{"compound": "Cu2PuCl8", "space_group": "No. 2", "method": "r²SCAN+rVV10", "energy above hull [meV/atom]": 62, "cohesive energy [eV/atom]": 3.40, "density [g/cm³]": 4.01, "formation energy with spin-orbit coupling [eV/atom]": -1.364}
{"compound": "silver aluminium oxide", "space_group": "No. 160", "method": "r²SCAN", "r2SCAN gap without the coupling [eV]": 1.57, "experiment": "AgAlO2 (β, cristobalite type): band gap = 2.95 eV"}
{"compound": "Y3Ir2Sn4", "space_group": "No. 12", "method": "r²SCAN", "states at the Fermi level per eV per atom of its element (Y 4d)": 0.57, "states at the Fermi level per eV per atom of its element (Ir 5d)": 0.42, "states at the Fermi level per eV per atom of its element (Sn 5s)": 0.020, "states at the Fermi level per eV per atom of its element (Sn 5p)": 0.21}
{"compound": "TaVPt2", "space_group": "No. 123", "method": "r²SCAN", "plasma frequency [eV]": 4.56, "rms Fermi velocity [×10⁵ m/s]": 4.18, "resistivity times mean free path [×10⁻¹⁶ Ω m²]": 11.6, "lowest plasma frequency [eV]": 4.20, "highest plasma frequency [eV]": 5.20, "resistivity times mean free path along best axis [×10⁻¹⁶ Ω m²]": 11.2}
{"compound": "MoCo2Rh", "space_group": "Cmcm", "method": "r²SCAN", "magnetic moment [μB per atom]": 0.0}
{"compound": "MnAs4S7", "space_group": "No. 12", "method": "r²SCAN+rVV10", "hole density of states mass [m_e]": 2.7, "effective density of valence states at 300 K [per cm³]": 1.1e+20, "distance to the next valence band of its spin [eV]": 0.06}
{"compound": "Ca3AgAl3Si2", "space_group": "No. 189", "method": "r²SCAN", "remark": "metallic, and in good metals electrons carry most of the heat", "bulk over shear modulus": 1.23, "longitudinal sound speed [km/s]": 6.52, "transverse sound speed [km/s]": 4.08, "mean sound speed [km/s]": 4.49, "Debye temperature [K]": 488, "minimum lattice thermal conductivity [W/(m K)]": 1.1}
{"compound": "Cs2SrZn2S4", "space_group": "No. 12", "method": "r²SCAN+rVV10", "electron mass (along b) [m_e]": 0.26, "electron mass (at 17° from a) [m_e]": 0.38, "electron mass (at 17° from the normal to the ab plane) [m_e]": 0.40}
{"compound": "Na8Sb2Se", "space_group": "No. 71", "method": "HSE", "computed band gap [eV]": 0.9}
{"compound": "Rb2Sr2US6", "space_group": "No. 12", "method": "r²SCAN+rVV10 shifted to the HSE06 gap", "refractive index at 589 nm (nearly perpendicular to the ab plane)": 2.16, "refractive index at 589 nm (at 7° from a)": 2.27, "refractive index at 589 nm (along b)": 2.30}
{"compound": "ZnSbF6", "space_group": "No. 148", "method": "r²SCAN", "bulk modulus [GPa]": 15}
{"compound": "La2Al2Si", "space_group": "Cmcm", "method": "r²SCAN", "computed band gap [eV]": 0.0}